Calculated properties

r2SCAN gives an O atom (bonded to 2 In and 1 Ga; to 1 In and 2 Ga without the defect; 3.84 Å from the defect) at interstitial H (charge -1; as H on metal; nearest metals In at 1.7 Å, Ga at 2.3 Å, Ga at 2.7 Å, Ga at 2.9 Å and Ga at 3.0 Å) in amorphous In-Ga-O with In:Ga = 1:5 (remark: such values missed their lab check; a learned potential made the glass; usually not the lowest form at this charge; includes a lasting rearrangement of the glass) an electric quadrupole coupling constant C_Q of the O-17 nucleus of 4.05 MHz and an electric-field-gradient (EFG) asymmetry η of 0.29. r2SCAN predicts that the O-site F dopant in amorphous InGaZnO (In/Ga/Zn = 1/2/1) (remark: a learned potential made the glass; not checked against measurements; a lower hop is often missed; one hop doesn't show how mobile it is) has a std. dev. over sites of the minimum single-hop F migration energy, charge state +1 of 0.40 eV. ωB97M-V//ωB97X-D3(BJ) predicts that the metathesis reaction PtCl2(CO)2 + GeH4 → PtHCl(CO)2 + GeH3Cl in the gas phase (remark: not checked against measurements) has a heat of reaction ΔH at 298 K of -47.3 kJ/mol, a Gibbs free energy of reaction at 100 °C and 1 bar of -58.0 kJ/mol, a Gibbs free energy of reaction at 200 °C and 1 bar of -61.0 kJ/mol, a Gibbs free energy of reaction at 300 °C and 1 bar of -64.0 kJ/mol and a Gibbs free energy of reaction at 400 °C and 1 bar of -67.0 kJ/mol. PBEsol ΔSCF on r2SCAN+rVV10 geometries gives a Mo atom (in Cl2MoO2; bonded to 2 O and 2 Cl, and to 2 F of the surface) of reacted MoO2Cl2 (turned into Cl2FMoO2 (with F from the slab, on F and Ga)) on GaN(10-10), with one F on each top Ga and one H on each top N (coverage 1.01 per nm²) (remark: not checked against measurements; other products may be lower; less sure, as electrons probably drifted into a level that the hole pulls down; less sure for a transition metal in a compound) a Mo 3d5/2 BE shift relative to gas-phase MoO$_2$Cl$_2$ (Mo bonded to 2 O and 2 Cl) of -0.72 eV.